Calculated properties

DFT (PBEsol) run on Al3BN2P2 (space group P-4m2) finished: cell volume per atom = 12.8 A^3/atom